First-principles data

With RPBE//rev-vdW-DF2, we obtain for the elementary step SiH4* + * → SiH3* + H* on W(110) (remark: not checked against measurements) an energy change of the surface reaction, each species adsorbed on its own of -0.36 eV.